{"compound": "tetragonal Pt₂AgGa", "space_group": "P4/mmm", "system": "neutral platinum self-interstitial (Ptᵢ), periodic cell with 32 atoms", "method": "r2SCAN meta-GGA", "density of electronic states g(E) within roughly 0.4 eV on either side of the Fermi level [states/eV per atom]": 0.266}
{"compound": "Mo4GaTe4S4", "space_group": "I-4m2", "system": "Cl substituting for S, 1 in 8", "method": "r2SCAN meta-GGA", "remark": "doubtful: the cells may differ in a second way, such as a distortion that only some of them made, so their differences needn't come from the stated change", "density of electronic states g(E) within roughly 0.4 eV on either side of the Fermi level [states/eV per atom]": 0.303}
{"compound": "YbNi4P2", "space_group": "P42/mnm", "method": "DFT-LDA", "density of electronic states g(E) within roughly 0.4 eV on either side of the Fermi level [states/eV per atom]": 0.685}
{"compound": "LaAuAl", "space_group": "Imm2", "method": "r2SCAN+SOC", "density of electronic states g(E) within roughly 0.4 eV on either side of the Fermi level [states/eV per atom]": 0.540}
{"compound": "Y2NiZn7", "space_group": "P-4m2", "system": "neutral Zn interstitial, 30-atom cell", "method": "r2SCAN meta-GGA", "density of electronic states g(E) within roughly 0.4 eV on either side of the Fermi level [states/eV per atom]": 0.509}
{"compound": "tetragonal LaPt₄Au₈", "space_group": "I4/mmm", "system": "silver replacing platinum (Ag(Pt)), dopant: Ag, 25%", "method": "DFT (PBEsol)", "density of electronic states g(E) within roughly 0.4 eV on either side of the Fermi level [states/eV per atom]": 0.363}
{"compound": "hexagonal Hf₄InN₃", "space_group": "P6₃/mmc", "system": "phosphorus replacing nitrogen (P(N)) (site 2 of 2), 1-in-18 replacement", "method": "DFT-LDA", "density of electronic states g(E) within roughly 0.4 eV on either side of the Fermi level [states/eV per atom]": 0.256}
{"compound": "rhombohedral Fe₂PtNi₅", "space_group": "R3m", "method": "BEEF-vdW", "density of electronic states g(E) within roughly 0.4 eV on either side of the Fermi level [states/eV per atom]": 1.194, "near-EF spin polarization [%]": -61.51, "largest local magnetic moment (spin contribution) [Bohr magnetons]": 2.741}
{"compound": "cubic Pt₆CuSb", "space_group": "Fm3̄m", "system": "indium replacing antimony (In(Sb)), 1-in-4 replacement", "method": "r2SCAN meta-GGA", "density of electronic states g(E) within roughly 0.4 eV on either side of the Fermi level [states/eV per atom]": 0.734}
{"compound": "cubic Hf₃VC₄", "space_group": "Pm3̄m", "system": "neutral hafnium vacancy (Vac(Hf)), periodic cell with 32 atoms", "method": "DFT (PBEsol)", "density of electronic states g(E) within roughly 0.4 eV on either side of the Fermi level [states/eV per atom]": 0.254}
{"compound": "Cu3Au-type NbIr₃", "system": "magnesium replacing iridium (Mg(Ir)), dopant: Mg, 4.17%", "method": "DFT (PBEsol)", "density of electronic states g(E) within roughly 0.4 eV on either side of the Fermi level [states/eV per atom]": 0.444}
{"compound": "orthorhombic MgY₃Pd₂CuAl₂", "space_group": "Amm2", "method": "WC", "density of electronic states g(E) within roughly 0.4 eV on either side of the Fermi level [states/eV per atom]": 0.633}